First-principles data

Within r2SCAN+U, Mo2Si2O7 in #12 is found to have a shear modulus of 73 GPa and a Young's modulus of 193 GPa.